Computed values

formula; space group; system; functional; remark; site-projected net spin of p character (PAW sphere) [electrons]
monoclinic hafnium dioxide; -; selenium incorporated on the oxygen sublattice, charge +1, spin 1/2, on the O site with 3 Hf at a mean 2.08 Å, about C1 symmetry, nucleus: O with 4 Hf at 2.17 to 2.27 Å, 2.81 Å from the atom with the most spin; DFT-HSE06; this charge is never the stable one; 0.047
argutite (germanium oxide); -; complex of arsenic incorporated on the germanium sublattice and silicon incorporated on the germanium sublattice, charge 0, spin 1/2, about C2v symmetry, nucleus: O with 3 Ge at 1.88 to 1.90 Å, 4.34 Å from the atom with the most spin, mean of 2 alike; DFT-HSE06; this charge is never the stable one; 0.006
wurtzite AlN; P63mc; Li on Al's site next to interstitial H, charge 0, spin 1/2, about Cs symmetry, nucleus: N with 3 Al at 1.82 to 1.85 Å and 1 Li at 1.89 Å, 3.41 Å from the atom with the most spin, mean of 2 alike; DFT-HSE06; -; 0.018
wurtzite gallium(III) nitride; -; complex of lithium incorporated on the gallium sublattice and scandium incorporated on the gallium sublattice, charge -1, spin 1/2, about C1 symmetry, nucleus: N with 3 Ga at 1.94 to 1.95 Å and 1 Li at 2.36 Å, with the most spin; DFT-HSE06; -; 0.517